Sr<sub>2</sub>Rh<sub>2</sub>Sn (Fdd2) / r²SCAN / electrons per atom (filled shells, Rh 4d) 8.8 / band centre from the Fermi level (filled shells, Rh 4d) -1.68 eV / electrons per atom (filled shells, Sn 5s) 1.5 / band centre from the Fermi level (filled shells, Sn 5s) -7.76 eV / electrons per atom (filled shells, Sn 5p) 3.1 / band centre from the Fermi level (filled shells, Sn 5p) -2.67 eV
Nb12MoO33 (P1) / r²SCAN / electrons per atom (filled shells, Nb 4d) 2.5 / band centre from the valence band top (filled shells, Nb 4d) -3.65 eV / electrons per atom (filled shells, Mo 4d) 3.4 / band centre from the valence band top (filled shells, Mo 4d) -4.09 eV / electrons per atom (filled shells, O 2p) 4.8 / band centre from the valence band top (filled shells, O 2p) -2.35 eV
Ca<sub>2</sub>NiCoSi<sub>4</sub>O<sub>12</sub> (C2) / r2SCAN+U / electrons per atom (filled shells, O 2p) 5.2 / band centre from the valence band top (filled shells, O 2p) -3.75 eV
K2MgHgI6 (P1) / r2SCAN+rVV10 / electrons per atom (filled shells, K 3p) 6.0 / band centre from the valence band top (filled shells, K 3p) -12.84 eV / electrons per atom (filled shells, Hg 5d) 10 / band centre from the valence band top (filled shells, Hg 5d) -6.04 eV / electrons per atom (filled shells, I 5p) 5.6 / band centre from the valence band top (filled shells, I 5p) -1.19 eV